Computed values

[r²SCAN+rVV10] Mn monomer on Au(111): d_min(adatom–Au) at the saddle point of the lowest-energy hopping path = 2.52 Å, transition-state height above the clean surface's topmost atom, for the lowest-barrier hop = 1.84 Å, QTAIM (Bader) charge at the saddle point of the lowest-barrier hop = 0.87 e, size of the adatom's Hirshfeld spin moment at the activated state of the easiest hop = 4.83 μB